Relaxed structures from a DFT study of the aqueous cleavage of the Si-N bond of SiF3-NHSiH3 (a cluster model of silicon nitride) by HF; 4 further explicit waters

They can include metastable forms and fragments. Learned potentials proposed many of the starting structures.

The reactants' complex (4 F, 13 H, 1 N, 4 O and 2 Si atoms, singlet), relaxed in B3LYP-D4 in a continuum of water:
24
pbc="F F F"
F 2.434 0.55 -1.371
Si 1.48 -0.66 -1.766
F 0.461 -0.075 -2.848
F 2.358 -1.688 -2.614
N 0.787 -1.347 -0.423
Si -0.104 -2.838 -0.255
F 1.191 2.788 0.906
O -2.119 0.794 -0.572
O -0.216 2.577 -1.024
O 0.962 0.301 1.965
O -1.739 -0.126 1.965
H 0.864 -0.776 0.44
H -1.551 -2.588 -0.049
H 0.087 -3.601 -1.51
H 0.417 -3.603 0.902
H -2.032 0.027 -1.159
H -0.666 3.412 -1.226
H -2.01 0.432 0.346
H 0.576 2.711 0.076
H -0.942 1.9 -0.863
H 1.136 1.223 1.676
H 1.582 0.12 2.688
H -2.182 0.429 2.625
H -0.774 0.038 2.093

The products' complex (4 F, 13 H, 1 N, 4 O and 2 Si atoms, singlet), relaxed in B3LYP-D4 in a continuum of water:
24
pbc="F F F"
F -2.471 1.649 -0.018
Si -2.203 0.117 -0.744
F -2.006 -1.411 -1.439
F -3.396 0.45 -1.81
N 1.243 -1.539 -0.97
Si 0.536 -3.089 -0.324
F -2.637 -0.587 0.669
O 2.491 0.063 0.955
O 0.903 2.242 0.315
O -0.625 0.47 -1.087
O -1.116 2.827 2.046
H 0.498 -0.824 -1.185
H 1.69 -3.89 0.13
H -0.18 -3.737 -1.436
H -0.338 -2.695 0.794
H 1.804 -1.672 -1.821
H 3.429 0.288 0.865
H 2.002 0.899 0.762
H 0.279 2.541 1.025
H 1.275 3.049 -0.073
H -0.183 1.241 -0.655
H 1.852 -1.046 -0.266
H -1.122 2.278 2.845
H -1.724 2.378 1.422

An intermediate (4 F, 13 H, 1 N, 4 O and 2 Si atoms, singlet), relaxed in B3LYP-D4 in a continuum of water:
24
pbc="F F F"
F 1.213 -1.542 -1.172
Si -0.049 -0.446 -1.335
F -1.209 -1.628 -0.98
F -0.178 -0.71 -2.985
N 1.294 0.93 -1.72
Si 2.033 1.883 -0.371
F -1.205 0.771 -1.349
O -3.505 -0.946 0.39
O -1.886 0.714 1.817
O 0.165 -0.086 0.46
O 1.304 -1.881 1.993
H 2.042 0.472 -2.255
H 2.969 2.835 -1.012
H 0.961 2.619 0.322
H 2.775 0.955 0.5
H 0.864 1.579 -2.391
H -3.847 -1.713 0.873
H -2.758 -1.289 -0.142
H -2.131 1.637 1.649
H -2.589 0.169 1.379
H 0.623 -0.78 1.029
H -0.63 0.282 0.981
H 1.715 -1.484 2.777
H 2.029 -2.343 1.54

An intermediate (4 F, 13 H, 1 N, 4 O and 2 Si atoms, singlet), relaxed in B3LYP-D4 in a continuum of water:
24
pbc="F F F"
F -1.021 -1.456 -2.302
Si -0.869 -0.9 -0.713
F -2.31 -1.659 -0.267
F 0.033 -2.27 -0.251
N -1.969 0.662 -1.225
Si -2.212 1.973 -0.008
F -0.736 -0.238 0.861
O 1.172 0.986 2.402
O 2.528 0.149 0.344
O 0.571 0.025 -1.157
O 2.554 -2.414 0.763
H -1.554 1.061 -2.075
H -0.893 2.508 0.371
H -2.965 1.416 1.13
H -3.012 3.029 -0.673
H 3.138 -2.937 0.192
H 1.032 1.945 2.446
H 0.362 0.626 1.983
H 1.689 0.122 -0.337
H 2.14 0.547 1.191
H 0.858 -0.134 -2.068
H -2.881 0.301 -1.529
H 2.689 -0.833 0.547
H 1.655 -2.509 0.377

An intermediate (4 F, 13 H, 1 N, 4 O and 2 Si atoms, singlet), relaxed in B3LYP-D4 in a continuum of water:
24
pbc="F F F"
F 0.663 -3.003 0.34
Si -0.596 -1.888 0.219
F -0.081 -1.483 -1.293
F -1.704 -3.089 0.225
N -0.108 -1.059 1.657
Si -1.107 0.012 2.611
F -1.882 -0.746 0.014
O 1.884 0.907 0.837
O 1.007 1.834 -1.382
O 1.624 -0.073 -3.01
O -1.543 1.662 -1.202
H 0.6 -1.559 2.198
H -2.451 -0.547 2.897
H -1.271 1.328 1.95
H -0.395 0.213 3.898
H -1.724 0.809 -0.75
H 1.257 0.187 1.089
H 2.746 0.473 0.736
H 1.265 1.14 -2.087
H 1.386 1.484 -0.49
H 1.068 -0.768 -2.609
H 1.303 0.022 -3.921
H -0.019 1.801 -1.301
H -1.922 2.344 -0.625

An intermediate (4 F, 13 H, 1 N, 4 O and 2 Si atoms, singlet), relaxed in B3LYP-D4 in a continuum of water:
24
pbc="F F F"
F -1.001 0.733 2.046
Si -0.406 1.809 0.983
F -1.84 2.634 0.936
F 0.396 3.091 1.567
N 1.249 0.822 1.006
Si 2.528 1.254 -0.209
F -0.451 1.546 -0.621
O -0.006 -1.435 -2.307
O -2.62 -0.971 -1.569
O 0.561 -1.866 0.357
O -2.081 -1.841 0.982
H 1.024 -0.192 0.87
H 3.823 0.83 0.359
H 2.209 0.513 -1.443
H 2.484 2.714 -0.417
H -2.101 -1.066 1.565
H 0.489 -0.653 -2.597
H 0.318 -1.614 -1.392
H -1.697 -1.06 -1.914
H -2.812 -0.022 -1.603
H -0.381 -1.968 0.658
H 1.04 -2.639 0.691
H -2.363 -1.497 0.097
H 1.639 0.878 1.956
